PET-OMat-S (machine-learned potential) predicts that a neutral Te interstitial in CaLa4Te5 (I4/m) (30-atom cell, from the pure elements) has an E_f of 1.69 eV.

HSE06 hybrid DFT predicts that a neutral native Lu interstitial in Rh7Lu4Ge6 (No. 229) (34-site supercell, all Δμ = 0 relative to the elemental phases) (remark: doubtful: it includes the strain energy of another functional's geometry) has an E_f of 4.44 eV.

r2SCAN+SOC predicts that a neutral N vacancy (site 3 of 5) in Hf3Nb4C2N5 (Cm) (42-atom cell, from the pure elements) (remark: doubtful: it includes the strain energy of another functional's geometry) has an E_f of 3.16 eV.

r2SCAN meta-GGA predicts that a neutral La antisite on the Tl site (next to 8 La and 2 Tl) in Tl3La5 (No. 15) (32-atom host supercell, Tl-rich regime) has an E_f of 2.09 eV.

DFT (PBEsol) gives a neutral Nb antisite on the Ta site in Nb5TaC3 (No. 146) (36-site supercell, all Δμ = 0 relative to the elemental phases) an E_f of 0.18 eV.

DFT (PBEsol) predicts that a neutral Cr vacancy in CrRh7 (Fm-3m) (32-atom cell, Rh-rich) (remark: doubtful) has an E_f of 1.41 eV.

r2SCAN meta-GGA predicts that a neutral vacancy on the Hf sublattice (3-fold site) in Ti6Hf2C5 (No. 8) (26-site supercell, all Δμ = 0 relative to the elemental phases) has an E_f of 4.25 eV.

DFT (PBEsol) predicts that neutral interstitial He in Li9NS3 (No. 221) (52-site supercell, all Δμ = 0 relative to the elemental phases) has an E_f of 0.77 eV.